Formula, System, Functional, Remark, "Shortest C-Ru distance (adsorbate C, surface Ru) [Å]", Largest Ru-C bond length inside the adsorbate [Å], Longest carbon-carbon bond length in the adsorbate [Å]
RuCp2 adsorbed on Ru(0001) precovered with 10.1 H per nm², in-plane cell area 1.59 nm², rev-vdW-DF2, the search may have missed a lower arrangement of the layer, 2.47, 2.21, 1.46